Within DD-r2SCANH with spin-orbit coupling, MgHgTe2 (space group R3m) is found to have an Eg^dir − Eg (DD-r2SCANH) of 0.00 eV. Within HSE, K2BiNbO6 (space group P23) is found to have a calculated electronic band gap of 3.39 eV. Within HSE, Sr2OF2 (space group P-3m1) is found to have a calculated smallest direct gap of 5.88 eV and a calculated band gap with SOC of 5.85 eV. Vac_O^0 in CuMoO4-III (O-rich regime) was studied in r²SCAN, where its E_f equals 2.57 eV. Within r2SCAN+rVV10, a (1 1 2)-oriented YAu2 surface (space group I4/mmm) is found to have a specific surface energy of 1.45 J/m². V3O7 (space group Pmma) was studied in r²SCAN (remark: the magnetic order is undecided), where its maximum local moment m_max equals 0.33 Bohr magnetons, its saturation magnetization equals 0.09 T, its magnitude of the spin polarisation P at the Fermi energy equals 100 % and its energy gain of the FM state over the most stable alternative spin configuration equals 0.0 meV per magnetic atom. BeWH4CO4 (space group F-43m) was studied in r2SCAN+rVV10, where its ΔHf equals -1.47 eV per atom. Mg3Si4O10(OH)2 (space group P-1) was studied in r2SCAN+U, scaled to measurement, where its Eem(Mn²⁺) from r²SCAN+U equals 1.62 eV. KTlGaAlSe4 (space group P-42c) was studied in HSE, where its calculated electronic band gap equals 2.22 eV. Within r2SCAN+rVV10, GaCr2O5 (space group Cmcm) is found to have a mass per unit volume of 4.94 g/cc, a decomposition energy (negative if stable) of 83 meV/atom, a cohesive energy (E_coh) of 5.30 eV per atom and a density of states at the Fermi energy of 0.41 per eV per atom. Within GGA-PBEsol, Pt4Ge2SiB (space group P2_1) is found to have a V/N of 14.8 Å^3/atom. Within r2SCAN+U, NaCa6O6(O2) (space group P4/nmm) (remark: the magnetic order is undecided) is found to have a maximum local moment m_max of 0.42 Bohr magnetons, a saturation magnetization of 0.06 T, a magnitude of the spin polarisation P at the Fermi energy of 100 % and an energy gain of the FM state over the most stable alternative spin configuration of 0.0 meV per magnetic atom.